Computed values

crystal & symmetry & system & method & remark & result \\
\hline
NaCaNi4In4 & P-1, No. 2 & - & HSE06 & - & average DOS within approximately ±0.4 eV of the Fermi level 0.397 states/eV per atom; Voigt–Reuss–Hill shear modulus 25.25 GPa; E_Hill 66.70 GPa; highest zone-center phonon frequency of the computed cell 240.9 1/cm; Poisson's ratio from the Hill-averaged bulk and shear moduli 0.321; polycrystalline longitudinal sound velocity 3.903 km s⁻¹ \\
Sc7Hf2 & P-31m & - & r2SCAN & - & average DOS within approximately ±0.4 eV of the Fermi level 1.491 states/eV per atom \\
Sr2MnCu3As4 & P-4m2, No. 115 & - & PBEsol & not the ground state & average DOS within approximately ±0.4 eV of the Fermi level 0.356 states/eV per atom; spin polarization near the Fermi level -14.22 %; Voigt–Reuss–Hill shear modulus 40.74 GPa; E_Hill 104.0 GPa; elastic modulus C11 120.1 GPa; elastic modulus C12 48.05 GPa \\
CaPtP & P213, No. 198 & - & r2SCAN & doubtful: the average over energy may be far from the value at the Fermi level itself, and can even change the other way & average DOS within approximately ±0.4 eV of the Fermi level 0.308 states/eV per atom \\
Mg2IrAl3 & P63/mmc, No. 194 & - & LAK & - & average DOS within approximately ±0.4 eV of the Fermi level 0.370 states/eV per atom \\
Fe13Ge3 & Pm-3m & As substituting for Ge, 1 in 6 & PBEsol & - & average DOS within approximately ±0.4 eV of the Fermi level 0.959 states/eV per atom; spin polarization near the Fermi level 1.75 %; largest local magnetic moment (spin contribution) 2.500 μ_B \\
Ca3ZnO & R-3m, No. 166 & F_O center, substitution level 1/7 & HSE06 & - & average DOS within approximately ±0.4 eV of the Fermi level 0.425 states/eV per atom \\
Fe2Al3Si & Fd-3m, No. 227 & Cu_Al center, substitution level 1/12 & r²SCAN+rVV10 & - & average DOS within approximately ±0.4 eV of the Fermi level 0.531 states/eV per atom \\